Measurements on MgO (Fm-3m) find a band gap of 8.0 eV (rock-salt, approximate value). B1 magnesium oxide was studied in GW (G₀W₀@PBE), where its calculated E_g (direct) equals 7.223 eV.
Within GW (G₀W₀@LDA), cubic SrBr₂ (strontium bromide) [Fm-3m] (at the lattice parameters of SrCl₂) is found to have a calculated E_g (direct) of 6.190 eV.
CaC2 [I4/mmm] (+2.4% biaxial strain in the (100) plane, other dimensions held) was studied in HSE06@PBE, where its calculated E_g (direct) equals 3.697 eV.
As measured, unstrained SnO2 (P42/mnm) has a band gap of 3.6 eV (bulk). tetragonal rutile tin dioxide (+0.75% biaxial strain parallel to (001)) was studied in DFT (LDA), where its calculated E_g (direct) equals 1.003 eV.
Within DFT-HSE06, AlBP2 [P3m1] is found to have a calculated E_g (direct) of 2.096 eV.
Within DFT-HSE06, ScInN2 [P4/mmm] (at 6 GPa) is found to have a calculated E_g (direct) of 2.155 eV.
In experiments on unstrained PbS (rocksalt, Fm-3m), the smallest direct gap is 0.41 eV (300 K, direct). galena (lead sulfide) [Fm-3m] (+1.5% biaxial strain parallel to (001)) was studied in GW (G₀W₀@PBE), where its calculated E_g (direct) equals 0.811 eV.
Within PBE0@PBE, rhombohedral sodium azide (under 7.5 GPa) is found to have a calculated E_g (direct) of 6.318 eV.
rhombohedral ZnSiN₂ (zinc silicon nitride) [R3m] (+0.75% biaxial strain parallel to (0001)) was studied in vdW-DF, where its calculated E_g (direct) equals 0.591 eV.
When ZnO (P63mc) at ambient pressure is measured, the band gap is 3.37 eV (300 K). wurtzite zinc oxide [P6₃mc] (under 2.5 GPa) was studied in GW (G₀W₀@PBE), where its calculated E_g (direct) equals 1.890 eV.
Within DFT-r2SCAN, CaCd2As2 [P-3m1] is found to have a calculated E_g (direct) of 0.842 eV.
When unstrained BaSe (NaCl structure, Fm-3m) is measured, the smallest direct gap is 3.66 eV (2 K, at X). Within PBE0, rock-salt barium selenide (-3% strain along the [111] axis, no transverse cell relaxation) is found to have a calculated E_g (direct) of 3.671 eV.